Simulation summary

crystal  symmetry  system  theory  remark  result  measured
AlK₂F₅  P4/mmm  Si incorporated on the Al sublattice, 1 of 4 replaced  DFT-PBEsol  doubtful  total spin magnetic moment of the cell 0.103 Bohr magnetons; highest spin magnetic moment among all atomic sites 0.002 Bohr magnetons  -
PbTa₃  Pm-3n  Hf incorporated on the Ta sublattice, 1 of 24 replaced  DFT-r2SCAN  -  substitutional energy -0.10 eV  -
HfNbCN  R3m  neutral Nb vacancy, 28-atom cell, from the pure elements  DFT (LDA)  doubtful: it includes the strain energy of another functional's geometry  defect formation energy 4.07 eV  -
SnPbCr2O8  Immm  -  MACE-MPA-0 (machine-learned potential)  -  highest phonon frequency at q = 0 for the cell used in the calculation 642.0 cm-1; enthalpy of mixing ΔH_mix from the Cmmm end members PbCrO₄ and SnCrO₄ 10.11 meV/atom  -
clausthalite (PbSe)  -  (110) surface plane, 8.8 Å thick film  DFT-PBE  -  electron affinity 3.56 eV  PbSe (Fm-3m): electron affinity = 4.2 eV
Hg₂SeTe(110) surface  Pmc2₁  7.8 Å thick film  PBE+D3(BJ)  -  electron affinity 4.43 eV  -
Ge  -  neutral interstitial Ge, 32-atom host supercell, chemical potentials taken from the elemental phases  RPBE  doubtful: it includes the strain energy of another functional's geometry  defect formation energy 3.66 eV  -
akimotoite (MgSiO₃)  R-3  Au incorporated on the Mg sublattice, 1 of 14 replaced  PBE+D3(BJ)  -  total spin magnetic moment of the cell 1 Bohr magnetons; highest spin magnetic moment among all atomic sites 0.500 Bohr magnetons  -
Zn₄CdS₄Se(11-20) surface  R3m  3.9 Å thick film  DFT-PBEsol  -  calculated minimum direct energy gap 2.506 eV  -
VTi₅C₆(010) surface  C2/m  9.0 Å thick film  DFT-r2SCAN  -  density of states N(E) averaged over approximately E_F ± 0.2 eV 0.370 states/eV per atom  -
W₃TaS₄Se₄  P3m1  neutral S-on-W antisite defect (site 3 of 3), 36-atom host supercell, chemical potentials taken from the elemental phases  PBE+D3(BJ)  -  defect formation energy 4.74 eV  -
Ga₈TeSSe₆  Cm  -  PET-OMat-S+D3(BJ) (machine-learned potential)  -  enthalpy of formation -0.53 eV/atom  -
IrTiO₄  Cmmm  neutral O monovacancy (next to 1 Ir and 2 Ti), 24-atom host supercell, chemical potentials taken from the elemental phases  DFT-PBEsol  -  defect formation energy 3.75 eV  -
AlInO₃  R3c  -  DFT (LDA)  -  length of lattice vector a 5.110 Å; cell parameter along the c axis 13.21 Å; calculated density 6.332 g/cm^3; ⟨d_NN⟩ 1.920 Å; mean separation ⟨d⟩ between indium and its 6 closest neighbors 2.178 Å  -
Ag₂O₃(010) surface  Fdd2  9.7 Å thick film  DFT-r2SCAN  -  electron affinity 6.45 eV  -
NbMoS4  Cm  P substituting for S (site 3 of 4), 1 in 24  r²SCAN+D3(BJ)  -  substitutional energy 2.02 eV  -